rhombohedral Cu1 Fe2 I1 O6 (R3), on the lattice of CuNi2IO6
functional: PBEsol
theoretical band-gap energy: 0.00 eV

monoclinic Bi1 Sb1 W1 (C2/m)
functional: rev-vdW-DF2
remark: doubtful: it relaxed to a cell whose proportions differ from the given one's by over 8%
theoretical band-gap energy: 0.00 eV

tetragonal C4 Ge1 Hf4 Sn1 (I-4), on the lattice of GeTa4C4Sn
functional: MGGAC
theoretical band-gap energy: 0.86 eV

orthorhombic Mg1 Se4 Te1 Zn4 (Imm2), -2.4% biaxial strain in the (001) plane
functional: HSE06
theoretical band-gap energy: 2.18 eV

LN-type zinc metatitanate
functional: PBEsol+DMFT
theoretical band-gap energy: 3.98 eV
experiment: ZnTiO3 (R-3): band gap = 3.06 eV

monoclinic I3 In1 Zn1 (C2/m)
functional: HSEsol
theoretical band-gap energy: 3.25 eV

tetragonal Hg3 Se1 Te2 (I-4m2), +1.2% shear strain between [100] and [001]
functional: MS2
theoretical band-gap energy: 0.00 eV

Mg3HgZn4S8 (P3m1)
functional: r2SCAN
theoretical band-gap energy: 1.60 eV

tetragonal Ba1 Ca1 Te2 (P4/mmm), on the lattice of BaSrTe2
functional: TPSSh
theoretical band-gap energy: 2.32 eV

orthorhombic Bi4 Ti1 (Ibam)
functional: BEEF-vdW
theoretical band-gap energy: 0.00 eV

monoclinic C8H7NO2 (P21), at 1 GPa
functional: GW (G0W0@r²SCAN)
theoretical band-gap energy: 4.55 eV

orthorhombic B2 Co1 Mn1 (Pmc21)
functional: PBEsol
theoretical band-gap energy: 0.00 eV